Computed values

NaLiNb2Br12 (Pc) by DFT (LDA) -> calculated band gap 1.33 eV